DFT results

Crystal & Space group & Case & Theory & Mean nearest-neighbour (NN) spacing [Å] & Height difference between the highest and lowest nuclei in the film [Å] & Minimum distance between any two atoms [Å] \\
\hline
tetragonal SrScAs (100) surface & P4/nmm & 19.1 Å thin film & r²SCAN & 2.901 & 17.57 & 2.640 \\